Calculated properties

wurtzite AlN (P63mc), Ca substitutional on Al adjacent to a S substitutional on N, charge +1, spin 1/2, about Cs symmetry, nucleus: Al with 4 N at 1.85 to 1.97 Å, 1.97 Å from the atom with the most spin by PBEsol on HSE06 geometries => quadrupole coupling constant C_Q(²⁷Al) 9.33 MHz, integrated spin magnetization in the atom's Voronoi volume 0.001 electrons